First-principles data

scandium trialuminide (No. 221), F interstitial defect complexed with a Sc vacancy by RPBE (remark: not checked against measurements) => ΔEf relative to the most stable F site (Al-rich limit set by E_f = 0 for a native defect) 0.00 eV, ΔEf relative to the most stable F site (Sc-rich limit set by E_f = 0 for a native defect) 1.82 eV, formation energy relative to the most stable F site, at the midpoint of the chemical potential range 0.33 eV
MgO (Fm-3m), Fe migration by the interstitial mechanism, path: the lowest for long-range travel, charge +2 by r2SCAN meta-GGA (remark: a rival form or path lies close; the supercell may bias an open shell's anisotropy; not checked against measurements) => lowest principal component of the activation elastic dipole tensor, transition state minus the orientation average of the ground state (positive if the crystal expands) -5.8 eV, ΔP2 (ΔP1 ≤ ΔP2 ≤ ΔP3), principal values of the saddle-point elastic dipole minus the orientation-averaged ground-state dipole, positive = expansive 4.2 eV, max. principal value of the migration dipole tensor, transition state minus orientational average of the ground state (> 0 for expansion) 4.2 eV
NiAl (Pm-3m), randomly placed B atoms on Al sites, 2.8 per 100 lattice sites, or 6% of the Al sites by DFT (PBEsol) (remark: many defects may have changed form on relaxing) => r.m.s. atomic displacement √⟨u²⟩ relative to the lattice sites 0.15 angstrom, greatest principal strain in any simulation cell with respect to the perfect crystal of equal volume, uncertain by ≤2 points 0.4 %
heavily doped InP (F-43m) with 1.56% substitution of In by C ([C] = 3.1×10²⁰ cm⁻³), periodic array of neutral dopants, undoped r2SCAN+rVV10 lattice, site symmetry 3m, no SOC by TASK on r²SCAN geometries (remark: not checked against measurements; another form is close in energy, and other methods may prefer it; the conduction band edge is ill-defined) => change in energy on doping of the lowest component of the split majority-spin conduction band edge -0.379 eV, spectral weight of the lowest CBM-derived majority-spin level 43 %, energy change from undoped to doped crystal for the second-lowest majority-spin sublevel of the conduction band minimum 0.225 eV, w2 of the split conduction band minimum (majority spin) 51 %
bare Rh(111), ordered monolayer of the carboxylic acid C5H10O2 (R-COOH → RCOO* + ½ H2, R = butyl), 4.02 molecules per nm², 1 per cell by rev-vdW-DF2 (remark: not checked against measurements) => ΔE_rxn per molecule (vs uncoated surface + gas, negative if favourable) -1.13 eV, area-normalized reaction energy with respect to the uncoated substrate and the vapor (negative values favorable) -4.6 eV/nm², work function of the bare surface 5.46 eV
the reaction 3/2 [Al(N(CH3)2)3]2(g) + 2 Ni(CO)4(g) → Ni2Al3(s) + 9 CH3NCH2(g) + 8 CO(g) + 9/2 H2(g) by ωB97M(2) with measured sublimation enthalpies and rev-vdW-DF2's formation energy of the solid (remark: the same calculation in ωB97M-V missed its lab check) => ΔH(298 K) of reaction 20.64 eV
amorphous TiO2, reaction Ti-O + H2S → Ti-SH + H-O of one molecule with one Ti-O bond, at one 1.88 Å bond picked for a low transition state, with the attacked Ti bonded to 6 O, and the leaving O to 3 Ti at angles of 94° and 131° to the bond, at the transition state by r²SCAN+rVV10 (remark: a learned potential made the glass; other bonds change too; the attacked bond doesn't fully break; a higher saddle may lie on the way) => net charge on the attacked Ti by Bader partitioning 2.24 e, atoms-in-molecules (AIM) net charge of the leaving oxygen -1.21 e, Bader effective charge of the S atom originating from the molecule -0.30 e, net Bader charge on the transferring H 0.43 e
free-standing (001) slab of monoclinic (P21/c) ZrO₂ with 6 cation layers, 2×1 cell, bare, doped with 1 N for O and 1 F for O per 54 Å² cell, dopants in the outermost cation layer by r²SCAN on r²SCAN+rVV10 geometries (remark: not checked against measurements) => energy of solution of N from HF and NH₃, releasing H₂O 1.034 eV per N, change in vacuum-level offset upon doping (face nearer the dopants minus far face) -0.29 eV